| Crystal | Space group | Theory | Remark | Formation energy [eV/atom] |
|---|---|---|---|---|
| KYBiTaO6 | P4mm | LDA | doubtful: it includes the strain energy of another functional's geometry | -2.8 |